{"formula": "BaBi2O6", "sg": "P-31m", "case": "(10-11) slab, on: cation", "xc": "r2SCAN meta-GGA", "H2O adsorption energy at a metal or metalloid cation site [eV]": -0.97, "NH3 adsorption energy at a metal or metalloid cation site [eV]": -0.99, "adsorption energy difference (H2O minus NH3) at a metal or metalloid cation site [eV]": 0.02}
{"formula": "spinel cobalt(II) chromite", "case": "(100) slab", "xc": "r2SCAN+U", "H2O adsorption energy at a metal or metalloid cation site [eV]": -1.67, "NH3 adsorption energy at a metal or metalloid cation site [eV]": -1.67, "adsorption energy difference (H2O minus NH3) at a metal or metalloid cation site [eV]": 0.00}
{"formula": "Sr4FeRh2O9", "sg": "P321", "case": "(10-10) slab", "xc": "r2SCAN meta-GGA", "remark": "with the H2O split", "H2O adsorption energy at a metal or metalloid cation site [eV]": -3.05, "adsorption energy difference (CO minus H2O) at a metal or metalloid cation site [eV]": 2.65}
{"formula": "VSi2O6", "sg": "C2/c", "case": "(110) surface", "xc": "r2SCAN+U", "H2O adsorption energy at a metal or metalloid cation site [eV]": -1.00, "NH3 adsorption energy at a metal or metalloid cation site [eV]": -1.08, "adsorption energy difference (H2O minus NH3) at a metal or metalloid cation site [eV]": 0.09}
{"formula": "CeZr11O24", "sg": "Cm", "case": "(001) slab, on: cation", "xc": "r2SCAN meta-GGA", "remark": "with the H2O split", "H2O adsorption energy at a metal or metalloid cation site [eV]": -1.68, "adsorption energy difference (H2O minus NH3) at a metal or metalloid cation site [eV]": -0.45}
{"formula": "Na4Ni5O10", "sg": "P-1", "case": "(2-21) slab", "xc": "r2SCAN+U", "H2O adsorption energy at a metal or metalloid cation site [eV]": -0.78, "NH3 adsorption energy at a metal or metalloid cation site [eV]": -0.50, "adsorption energy difference (H2O minus NH3) at a metal or metalloid cation site [eV]": -0.28}
{"formula": "corundum-type Mg4Ta2O9", "sg": "P-3c1", "case": "(0001) slab", "xc": "r2SCAN meta-GGA", "H2O adsorption energy at a metal or metalloid cation site [eV]": -1.00, "CO adsorption energy at a metal or metalloid cation site [eV]": -0.39, "adsorption energy difference (CO minus H2O) at a metal or metalloid cation site [eV]": 0.62}
{"formula": "Ca2MgTeO6", "sg": "C2/m", "case": "(11-1) surface", "xc": "r2SCAN meta-GGA", "remark": "with the H2O split", "H2O adsorption energy at a metal or metalloid cation site [eV]": -1.66, "adsorption energy difference (CO minus H2O) at a metal or metalloid cation site [eV]": 1.29}
{"formula": "BaSn3O4", "sg": "P-62c", "case": "(10-10) slab", "xc": "r2SCAN meta-GGA", "H2O adsorption energy at a metal or metalloid cation site [eV]": -0.78, "NH3 adsorption energy at a metal or metalloid cation site [eV]": -0.68, "adsorption energy difference (H2O minus NH3) at a metal or metalloid cation site [eV]": -0.09}
{"formula": "pyroxene NaGe2VO6", "case": "(110) slab", "xc": "r2SCAN+U", "H2O adsorption energy at a metal or metalloid cation site [eV]": -1.11, "NH3 adsorption energy at a metal or metalloid cation site [eV]": -1.17, "adsorption energy difference (H2O minus NH3) at a metal or metalloid cation site [eV]": 0.05}
{"formula": "Mg3MoO6", "sg": "R3", "case": "(11-20) surface", "xc": "r2SCAN+U", "remark": "with the H2O split", "H2O adsorption energy at a metal or metalloid cation site [eV]": -2.39}
{"formula": "Mo2O3", "sg": "R-3c", "case": "(0001) surface", "xc": "r2SCAN+U", "H2O adsorption energy at a metal or metalloid cation site [eV]": -0.89, "NH3 adsorption energy at a metal or metalloid cation site [eV]": -0.98, "adsorption energy difference (H2O minus NH3) at a metal or metalloid cation site [eV]": 0.09}
{"formula": "Li4TeO5", "sg": "P-1", "case": "(001) slab", "xc": "r2SCAN meta-GGA", "H2O adsorption energy at a metal or metalloid cation site [eV]": -1.00, "NH3 adsorption energy at a metal or metalloid cation site [eV]": -0.88, "adsorption energy difference (H2O minus NH3) at a metal or metalloid cation site [eV]": -0.12}
{"formula": "Li3FeCr2O6", "sg": "C2/m", "case": "(11-2) slab", "xc": "r2SCAN meta-GGA", "H2O adsorption energy at a metal or metalloid cation site [eV]": -0.84, "CO adsorption energy at a metal or metalloid cation site [eV]": -0.71, "adsorption energy difference (CO minus H2O) at a metal or metalloid cation site [eV]": 0.12}
{"formula": "Zr15VO32", "sg": "P1", "case": "(1-22) surface", "xc": "r2SCAN+U", "remark": "with the H2O split", "H2O adsorption energy at a metal or metalloid cation site [eV]": -1.47, "adsorption energy difference (H2O minus NH3) at a metal or metalloid cation site [eV]": -0.24}
{"formula": "dysprosium orthoniobate", "sg": "C2/c", "case": "(010) slab", "xc": "r2SCAN meta-GGA", "H2O adsorption energy at a metal or metalloid cation site [eV]": -1.02, "NH3 adsorption energy at a metal or metalloid cation site [eV]": -1.03, "adsorption energy difference (H2O minus NH3) at a metal or metalloid cation site [eV]": 0.02}